First-principles data

r2SCAN+D3(BJ) predicts that an ultrathin sheet of Br₆PbZr (#149) (1L) has a calculated E_g of 3.06 eV.

LDA predicts that a neutral W vacancy (next to 1 Ge and 9 Si) in W3GeSi5 (Fmm2) (27-atom cell) has a D(E) averaged from about 0.4 eV below to about 0.4 eV above E_F of 0.174 states/eV per atom.

LDA gives the N₃Sc₂Y(101̄0) surface (#164) (11.2 Å thin film) a surface energy γ of 3.34 J m-2.

PBEsol gives Ag3Cd (P63/mmc) a D(E) averaged from about 0.2 eV below to about 0.2 eV above E_F of 0.226 states/eV per atom.

rSCAN predicts that an ultrathin sheet of S₅SeSn₂Zr (remark: doubtful) has an electron affinity (EA) of 5.65 eV.

PBEsol predicts that a (001)-oriented slab of Cu₂Ti (≈9-Å-thick layer with the outermost Cu substituted by Ru, indices in the ordered crystal's lattice basis) has a work function φ of 4.58 eV.

RPBE predicts that an ultrathin sheet of MoSTe (#160) (2 layers thick) (remark: doubtful: the gap is so narrow that the bands may be crossed or inverted) has a calculated direct gap E_g,dir of 0.472 eV.

PBEsol gives the GeTiY(100) surface (#129) (6.0 Å thin film) a D(E) averaged from about 0.2 eV below to about 0.2 eV above E_F of 1.468 states/eV per atom.

rSCAN predicts that an ultrathin sheet of 2H-Te₂W (4 layers thick) has an electron affinity (EA) of 3.79 eV.

SevenNet-0+D3(BJ) (machine-learned potential) gives fluorine on the oxygen site (F(O)) in LiNbO₂ (#194) (1/16 substitution) an energy of substitution of 0.46 eV.

PET-OMat-S (machine-learned potential) gives a neutral titanium vacancy defect (Vac(Ti)) in MoN₂Ti (#187) (36-atom simulation cell, with respect to the elemental phases) an energy of formation of 2.25 eV.

PBEsol gives a neutral oxygen vacancy defect (Vac(O)) (next to 3 Al) in Al₂GaInO₆ (#8) (30-atom simulation cell, with respect to the elemental phases) an energy of formation of 6.43 eV.

LDA predicts that the rock-salt NY(001) surface (7.3 Å thin film) (remark: doubtful: it includes the strain energy of another functional's geometry) has a surface energy γ of 1.30 J m-2.

GFN1-xTB (tight binding) predicts that GaInN₂ (#115) has a compression modulus of 87 GPa.

HSE06@PBE gives the LiSbSe₂(010) surface (#11) (14.4 Å thin film) a calculated E_g of 0.66 eV.

PET-OMAD-S (machine-learned potential) predicts that the Ga₄Ti₂Y(101) surface (#139) (12.5 Å thin film) has a surface energy γ of 1.37 J m-2.